Simulation summary

crystal & space group & system & functional & magnetic moment [Bohr magnetons per atom] \\
\hline
Pt$_{2}$MoS$_{6}$ & C2/m & - & HISS & 0.22 \\
Pt$_{2}$CoHf & P4/mmm & - & r2SCAN+rVV10 & 0.25 \\
CrRb$_{2}$F$_{5}$ & P4/mmm & under biaxial strain of +1.5% in the (001) plane & PBEsol & 0.00 \\
Mn2Co3Al & Cmmm & - & rev-vdW-DF2 & 1.34 \\
ReS₃SeV & P3m1, trigonal & lattice fixed to that of WReS₃Se & r2SCAN+D3(BJ)+SOC & 0.25 \\
TiGe & Imm2 & using the SnGe cell parameters & r2SCAN & 0.73 \\
Sn$_{8}$EuCa$_{3}$ & P$\bar{3}$m1 & - & PBEsol+SOC & 0.58 \\
AgMn$_{3}$As & P$\bar{4}$m2 & - & MS1 & 0.00 \\